Computed values

Na3SbBr6 (R-3, rhombohedral) by r2SCAN+rVV10, calibrated -> isomer shift of ¹²¹Sb -9.91 mm/s
Gd2SbO4Br (P4/mmm, tetragonal) by r2SCAN+rVV10, calibrated -> isomer shift of ¹²¹Sb -12.01 mm/s
Li3SbBr6 (C2/m, monoclinic) by r2SCAN+rVV10, calibrated -> isomer shift of ¹²¹Sb -9.83 mm/s
GdSbO2Br2 (P4mm) by r2SCAN+rVV10, calibrated -> isomer shift of ¹²¹Sb -8.61 mm/s